crystal & system & method & result \\
\hline
the second intermediate in the aqueous cleavage of the Si-N bond of Si(NHSiH3)2(NH2)-NHSiH3 (a cluster model of silicon nitride) by HF2⁻ & 3 further explicit waters, etchant at 1 mol/L, associative path; at this point: adduct & ωB97M-V/SMD//B3LYP-D4 & Wiberg bond index of the Si–N bond to the leaving group 0.55; central Si atomic charge (IAO) 1.76 e; IAO charge q(N) of the leaving atom -0.99 e; WBI(Si–F, new bond) 0.44 \\
sixth transition state in the aqueous cleavage of the Si-N bond of Si(NH2)2F-NHSiH3 (a cluster model of silicon nitride) by water (helped by H2PO4⁻) & 3 further explicit waters, etchant at 1 mol/L, associative path; at this point: H transfer & ωB97M-V/SMD//B3LYP-D4 & Wiberg bond index of the Si–N bond to the leaving group 0.67; central Si atomic charge (IAO) 1.79 e; IAO charge q(N) of the leaving atom -1.19 e \\
fourth transition state in the aqueous cleavage of the Si-N bond of Si(NHSiH3)2F-NHSiH3 (a cluster model of silicon nitride) by acid hydrolysis with H3O⁺ & 3 further explicit waters, etchant at 1 mol/L, associative path; at this point: Si-N breaks & ωB97M-V/SMD//B3LYP-D4 & Wiberg bond index of the Si–N bond to the leaving group 0.16; central Si atomic charge (IAO) 1.87 e; IAO charge q(N) of the leaving atom -0.99 e \\
fourth intermediate in the aqueous cleavage of the Si-N bond of Si(NH2)2F-NHSiH3 (a cluster model of silicon nitride) by NH2O⁻ & 3 further explicit waters, etchant at 1 mol/L, associative path; at this point: adduct & ωB97M-V/SMD//B3LYP-D4 & Wiberg bond index of the Si–N bond to the leaving group 0.42; central Si atomic charge (IAO) 1.76 e; IAO charge q(N) of the leaving atom -0.96 e \\
first intermediate in the aqueous cleavage of the Si-N bond of Si(NH2)2-NH in the ring Si(NH2)2NH(SiH2NH) (a cluster model of silicon nitride) by HF with H3O⁺ & 3 further explicit waters, etchant at 1 mol/L, its parts already together, associative path; at this point: adduct & ωB97M-V/SMD//B3LYP-D4 & Wiberg bond index of the Si–N bond to the leaving group 0.64; central Si atomic charge (IAO) 1.76 e; IAO charge q(N) of the leaving atom -1.15 e; WBI(Si–F, new bond) 0.56 \\
first intermediate formed when water, aided by NH$_3$, cleaves the Si-N bond of the silicon nitride model cluster Si(NHSiH$_3$)$_2$(OH)-NHSiH$_3$ in aqueous solution & 3 further explicit waters, etchant at 1 mol/L, associative path; at this point: adduct & ωB97M-V/SMD//B3LYP-D4 & Wiberg bond index of the Si–N bond to the leaving group 0.74; central Si atomic charge (IAO) 1.73 e; IAO charge q(N) of the leaving atom -1.17 e \\
first intermediate in silicon nitride etching by aqueous NH$_3$, modeled as Si-N cleavage in the SiF$_3$-NHSiH$_3$ cluster & 3 further explicit waters, etchant at 1 mol/L, associative path; at this point: adduct & ωB97M-V/SMD//B3LYP-D4 & Wiberg bond index of the Si–N bond to the leaving group 0.72; central Si atomic charge (IAO) 1.96 e; IAO charge q(N) of the leaving atom -1.18 e; WBI(Si–O, new bond) 0.68 \\
the third intermediate in the aqueous cleavage of the Si-N bond of Si(NH2)3-NHSi(OH)3 (a cluster model of silicon nitride) by H3PO4 & 3 further explicit waters, etchant at 1 mol/L, associative path; at this point: adduct & ωB97M-V/SMD//B3LYP-D4 & Wiberg bond index of the Si–N bond to the leaving group 0.45; central Si atomic charge (IAO) 1.74 e; IAO charge q(N) of the leaving atom -0.96 e; WBI(Si–O, new bond) 0.63 \\